DFT results

Si(100)-(2×1) slab fully H-capped at the dimers, one H per dimer atom, etch step (*Si)2(*SiH)GeF + HF(g) + H2O(g) → (*Si)2GeF2 + *SiH2 + H2O(g) (HF breaking the Ge-Si dimer bond, with H2O as the proton's relay; Ge in place of the reacting Si atom), 1.18 nm² supercell; transition-state theory on RPBE//r²SCAN+rVV10 (remark: r2SCAN+rVV10 missed its lab check on barriers); log10 of the unimolecular rate constant in s⁻¹ at 25 °C, adsorbed state to transition state -17.8; log10 of the unimolecular rate constant in s⁻¹ at 250 °C, adsorbed state to transition state -5.2; log10 of the unimolecular rate constant in s⁻¹ at 600 °C, adsorbed state to transition state 1.5
α-cristobalite SiO2(101) with 4.9 single Si-OH groups per nm², reaction O-SiH(NMe2)2* → O-SiH(NMeCH2)* + HNMe2 (hydrogen transfer between ligands; following O-H* + SiH(NMe2)3 → O-SiH(NMe2)2* + HNMe2; the grafted Si is bonded to one O of the surface), 1.63 nm² supercell; transition-state theory on r²SCAN+rVV10 (remark: not checked against measurements; a lower path may exist); base-10 logarithm of the barrier-crossing rate constant in s⁻¹ at 100 °C -21.1; base-10 logarithm of the barrier-crossing rate constant in s⁻¹ at 200 °C -14.0; base-10 logarithm of the barrier-crossing rate constant in s⁻¹ at 300 °C -9.3; base-10 logarithm of the barrier-crossing rate constant in s⁻¹ at 400 °C -6.1
H-covered Ge(001)-2×1, with its top layer of Si, reaction H* + H* → H2(g) (recombinative desorption) with one atom from each of two neighbouring top atoms that aren't dimerised (SiH-H and SiH-H), 2.56 nm² supercell; transition-state theory on RPBE//r²SCAN+rVV10 (remark: r2SCAN+rVV10 missed its lab check on barriers; a lower path may exist); base-10 logarithm of the barrier-crossing rate constant in s⁻¹ at 300 °C -6.5; base-10 logarithm of the barrier-crossing rate constant in s⁻¹ at 400 °C -3.2; base-10 logarithm of the barrier-crossing rate constant in s⁻¹ at 500 °C -0.8